## Al2 Ga2 Yb1 in I4/mmm
r2SCAN results
ΔHf: -0.43 eV/atom

## C1 Ca2 F2 O3 in Pbcn
r2SCAN results
ΔHf: -3.10 eV/atom

## Ge3 I5 Te1 Tl1 in P3m1
optB86b-vdW results
ΔHf: -0.30 eV/atom

## Ag1 Ge2 P3 in Imm2
HSE06+D3 results
ΔHf: 0.01 eV/atom